Computed values

antiperovskite K$_{3}$AuO(110) on cubic La$_{2}$Hf$_{2}$O$_{7}$(110)
functional: r²SCAN+rVV10
work of separation: 0.92 J/m²
minimum atom–atom distance between film and substrate: 2.10 Å
dipole potential step across the interface: -1.37 eV